Computed values

barium tetrafluoroborate (C2/m, #12) / r2SCAN meta-GGA / total (electronic + ionic) dielectric constant: 6.6